Simulation summary

CaCu₂Zn₃ (#191) was studied in DFT-r2SCAN, where its elastic constant C11 equals 126 GPa, its elastic constant C12 equals 52.4 GPa, its elastic constant C13 equals 64.2 GPa, its elastic constant C33 equals 161 GPa and its elastic constant C44 equals 41.7 GPa.

GaPO₄ (#9) was studied in DFT-r2SCAN, where its elastic constant C44 equals 3.3 GPa, its elastic constant C55 equals 56.4 GPa, its elastic constant C66 equals 19.8 GPa, its elastic constant C15 equals -1.8 GPa, its elastic constant C25 equals -5.8 GPa and its elastic constant C35 equals -0.8 GPa.

Within r2SCAN+U+rVV10, MgMn₅FeO₁₂ (#1) is found to have an elastic constant C11 of 330 GPa, an elastic constant C12 of 88.9 GPa, an elastic constant C13 of 27.3 GPa, an elastic constant C22 of 314 GPa, an elastic constant C23 of 25.9 GPa and an elastic constant C33 of 76.7 GPa.

Within r2SCAN+rVV10, Ta₂VS₆ (#12) is found to have an elastic constant C44 of 37.8 GPa, an elastic constant C55 of 37.8 GPa, an elastic constant C66 of 29.6 GPa, an elastic constant C15 of 15.3 GPa, an elastic constant C25 of 3.7 GPa and an elastic constant C35 of 27.8 GPa.

Within r2SCAN+rVV10, K₃PoF (#221) is found to have an elastic constant C11 of 46.4 GPa, an elastic constant C12 of 11.5 GPa and an elastic constant C44 of 15.0 GPa.

Sr₆Pd₂Cu (#12) was studied in r2SCAN+rVV10, where its elastic constant C44 equals 7.9 GPa, its elastic constant C55 equals 6.5 GPa, its elastic constant C66 equals 10.2 GPa, its elastic constant C15 equals 1.9 GPa, its elastic constant C25 equals 0.1 GPa and its elastic constant C35 equals 2.2 GPa.

Na₄Ti₅O₁₂ (#12) was studied in DFT-r2SCAN, where its elastic constant C11 equals 161 GPa, its elastic constant C12 equals 60.1 GPa, its elastic constant C13 equals 49.4 GPa, its elastic constant C22 equals 323 GPa, its elastic constant C23 equals 37.3 GPa and its elastic constant C33 equals 118 GPa.

Within r2SCAN+rVV10, C₁₀H₁₁NO₄S (#2) is found to have an elastic constant C44 of 4.4 GPa, an elastic constant C55 of 2.7 GPa, an elastic constant C66 of 10.7 GPa, an elastic constant C14 of -0.2 GPa, an elastic constant C15 of 1.0 GPa and an elastic constant C16 of 2.6 GPa.

Ta2NbMo (Fm-3m) was studied in DFT-r2SCAN, where its elastic constant C11 equals 312 GPa, its elastic constant C12 equals 163 GPa and its elastic constant C44 equals 38.6 GPa.

Li2MnF6 (P-3m1) was studied in r2SCAN+U, where its elastic constant C11 equals 111 GPa, its elastic constant C12 equals 29.6 GPa, its elastic constant C13 equals 28.7 GPa, its elastic constant C33 equals 98.5 GPa, its elastic constant C44 equals 28.5 GPa and its elastic constant C14 equals 1.2 GPa.

SrCu₃Ti₄O₁₂ (#204) was studied in DFT-r2SCAN, where its elastic constant C11 equals 417 GPa, its elastic constant C12 equals 129 GPa and its elastic constant C44 equals 112 GPa.

CsSiTe₃ (#9) was studied in r2SCAN+rVV10, where its elastic constant C44 equals 7.9 GPa, its elastic constant C55 equals 3.8 GPa, its elastic constant C66 equals 10.5 GPa, its elastic constant C15 equals 0.2 GPa, its elastic constant C25 equals -0.3 GPa and its elastic constant C35 equals -3.8 GPa.

YMnCoSi₂ (#119) was studied in DFT-r2SCAN, where its elastic constant C11 equals 217 GPa, its elastic constant C12 equals 69.9 GPa, its elastic constant C13 equals 86.9 GPa, its elastic constant C33 equals 231 GPa, its elastic constant C44 equals 94.9 GPa and its elastic constant C66 equals 61.3 GPa.

Within DFT-r2SCAN, LiB13C2 (Imma) is found to have an elastic constant C11 of 505 GPa, an elastic constant C12 of 51.6 GPa, an elastic constant C13 of 104 GPa, an elastic constant C22 of 472 GPa, an elastic constant C23 of 48.1 GPa and an elastic constant C33 of 480 GPa.

MgVRu₂ (#123) was studied in DFT-r2SCAN, where its elastic constant C11 equals 352 GPa, its elastic constant C12 equals 129 GPa, its elastic constant C13 equals 114 GPa, its elastic constant C33 equals 234 GPa, its elastic constant C44 equals 78.5 GPa and its elastic constant C66 equals 98.0 GPa.

Within DFT-r2SCAN, Ca₂FeIr₄Si₃ (#115) is found to have an elastic constant C11 of 258 GPa, an elastic constant C12 of 111 GPa, an elastic constant C13 of 124 GPa, an elastic constant C33 of 242 GPa, an elastic constant C44 of 63.8 GPa and an elastic constant C66 of 89.3 GPa.